| compound | symmetry | case | experiment | theory | remark | result |
|---|---|---|---|---|---|---|
| ZrRu₃Si₂ | No. 191 | - | - | BEEF-vdW | - | lowest ω_opt(Γ) (< 0 if imaginary) -35.58 cm-1 |
| Cd3ZnS3Te | R3m | - | - | vdW-DF | - | computed band gap Eg 0.77 eV |
| LiAgB₂Se₄ | No. 82 | - | - | DFT-PBEsol | - | elastic stiffness coefficient c13 59.85 GPa; elastic stiffness coefficient c33 79.02 GPa; elastic stiffness coefficient c44 35.37 GPa; Poisson's ratio (Voigt–Reuss–Hill average) 0.328; isotropic aggregate VP 4.539 km/s; aggregate shear-wave velocity VS 2.295 km/s |
| NOCl | No. 14 | pressure: 6 GPa | - | rVV10 | - | cell parameter a 5.673 Å; b lattice parameter 5.310 Å; unit-cell parameter c 7.294 Å; volumetric mass density 2.437 g/cm3; nearest-neighbor distance averaged over all atoms 1.524 Å; min. N–1NN distance 1.125 Å |
| Al5P3As2 | Imm2 | at 1 GPa | - | DFT (r2SCAN) | without LO-TO splitting | highest optical phonon frequency at Γ 453 cm-1 |
| zinc-blende GaAs | F-43m | - | band gap = 1.35 eV (cubic) | ωB97X | - | computed lowest direct band-gap energy E_dir 5.474 eV |
| Y2CuIn | Fm-3m | - | - | DFT (r2SCAN) | - | elastic stiffness coefficient c44 39.41 GPa; Poisson's ratio (Voigt–Reuss–Hill average) 0.291; isotropic aggregate VP 4.260 km/s; aggregate shear-wave velocity VS 2.314 km/s; Debye temperature ΘD from the average sound velocity 266.0 K |
| BaSnTe₂ | No. 123 | - | - | DFT (LDA) | - | volume per atom 36.1 Å^3/atom |
| ordered Sc₀.₅In₀.₅N | No. 166 | - | - | DFT (LDA) | - | formation energy -1.34 eV per atom |
| Nb2MnVPt4 | Cmmm | - | - | HISS | - | computed band gap Eg 0.00 eV |
| Na₂MgZnAs₂ | No. 115 | - | - | DFT-PBEsol | - | volumetric mass density 3.672 g/cm3; nearest-neighbor distance averaged over all atoms 2.748 Å; cell parameter a 4.503 Å; unit-cell parameter c 6.367 Å; average Na-site bond length (4 nearest neighbors) 2.758 Å |
| BaSr₂CaS₄ | No. 10 | - | - | SG4 | - | hole effective mass (harmonic mean over directions) 0.519 m_0 |
| 1T-NbSe₂ | - | pressure: 4 GPa | - | GFN1-xTB (tight binding) | - | lowest ω_opt(Γ) (< 0 if imaginary) 121.3 cm-1 |
| VAu₄ | No. 87 | - | - | DFT-PBEsol | not the ground state; without LO-TO splitting | highest optical phonon frequency at Γ 194 cm-1 |
| Ba₂LaTaS₆ | No. 148 | - | - | DFT-PBEsol | - | conduction-band effective mass 0.42 m_0 |
| CdSnGeZnO₄ | No. 6 | +1.5% [010]/[001] shear strain | - | DFT-PBEsol | doubtful | ε∞ (isotropic average) 10.64; n_avg (long-wavelength limit, mean over directions) 3.262 |